First-principles data

Calculations on Zn on Si's site next to interstitial Ni in diamond cubic Si [Fd-3m] (charge -1, spin 1/2, about Cs symmetry) with PBEsol on HSE06 geometries yield a combined contribution of all nickel atoms to the net spin magnetisation of 0.15 electrons, a combined contribution of all silicon atoms to the net spin magnetisation of 0.77 electrons and a combined contribution of all zinc atoms to the net spin magnetisation of 0.08 electrons.